DFT results

[PBEsol+D3(BJ)] BaBiSbB2O7 [R3]: computed bandgap = 2.0 eV
[r²SCAN] (110) V3Cr2Ru surface [P4/mmm], 6.2 Å thick film: computed bandgap = 0.0 eV
[HISS] (001) Ti3B3N surface [Cmcm], 6.0 Å thick film: computed bandgap = 0.0 eV
[HSE] (010) VW2GeSi5 surface [Fmm2], 13.6 Å thick film: computed bandgap = 0.0 eV
[PBEsol+DMFT] (100) HfNb2Ga2 surface [P4/mbm], 7.0 Å thick film: computed bandgap = 0.0 eV
[r2SCAN+D4] Cd2Zn3SSe4 [C2]: computed bandgap = 1.5 eV
[HSE] TaRh2, (001) thin film, film thickness ~12 Å: computed bandgap = 0.0 eV
[GGA-PBEsol] InAlPSb [R3m], (11-20) surface, 8.4 Å film: computed bandgap = 0.9 eV
[r²SCAN] HfAuN [I4/mmm], (100) surface, 7.7 Å film: computed bandgap = 0.0 eV
[DFT-LDA] ZrNiSi2 [Cmcm], (001) surface, 5.7 Å film: computed bandgap = 0.0 eV
[BEEF-vdW] MgTeO4 [P2/c]: computed bandgap = 2.1 eV
[HSEsol] (110) Sc2TiZn3 surface [P4/mmm], 6.9 Å thick film: computed bandgap = 0.0 eV
[HSE] Fe4CoAl, (110) thin film, film thickness ~8 Å: computed bandgap = 0.0 eV
[HISS] Ga4BP4Sb, (11-20) film, about 8 Å thick (on the ordered crystal's own axes), with As for the outermost P: computed bandgap = 1.2 eV
[HSE] Ni3Bi2Te2, (001) thin film, thickness t ≈ 12 Å (ordered-cell indices), Sb substitution at the outermost Bi sites: computed bandgap = 0.0 eV
[DFT-LDA] (100) ordered Cd0.8Hg0.2O surface [C2/m], 14.4 Å thick film: computed bandgap = 0.0 eV
[HSEsol] DyCo2Ge2 [I4/mmm]: computed bandgap = 0.0 eV
[HISS] Ag3CuAl2, (110) film, about 9 Å thick (on the ordered crystal's own axes), with Pt for the outermost Ag: computed bandgap = 0.0 eV
[MS-PBEl] (110) LaPdSi surface [I41md], 12.0 Å thick film: computed bandgap = 0.0 eV
[GGA-PBEsol] Li8ZnCdN4 [P2/m]: computed bandgap = 0.7 eV
[HSE] (001) Ca2GeS4 surface [Fddd], 11.3 Å thick film: computed bandgap = 3.3 eV
[DFT-LDA] (001) Sc6Rh5Ge surface [Immm], 13.7 Å thick film: computed bandgap = 0.0 eV
[r²SCAN] Hf4InC2As [P-6m2]: computed bandgap = 0.0 eV
[HSEsol] (100) Fr2RbNbTe4 surface [I-42m], 18.4 Å thick film (remark: doubtful: the cells may differ in a second way, such as a distortion that only some of them made, so their differences needn't come from the stated change): computed bandgap = 1.8 eV